[DFT (r2SCAN)] In5 Rh3 Si1 Te1(100) surface [Fmm2] (remark: on the Rh2Te side of (100), C next to Rh, O to In and Si): barrier to splitting adsorbed CO2 in r2SCAN = 0.14 eV, energy of CO2's fragments side by side in r2SCAN = -1.36 eV
[DFT (r2SCAN)] Cu3 Mg1(0001) surface [R3m] (remark: on the first side of (0001), C next to Cu, O to Cu and Mg): barrier to splitting adsorbed CO2 in r2SCAN = 0.49 eV, transition-state energy for splitting CO2 in r2SCAN = 0.04 eV, energy of CO2's fragments side by side in r2SCAN = -0.71 eV